compound, space group, case, functional, remark, effective defect formation energy in the stoichiometric compound at low temperature [eV]
Ni5Al3, Cmmm, "added Al atom, having taken the site of one Ni, which it pushed off, with the a axis shorter than b", RPBE + dilute-defect thermodynamics, not checked against measurements; may not be converged with the cell's size; may depend on the cell's size, 3.70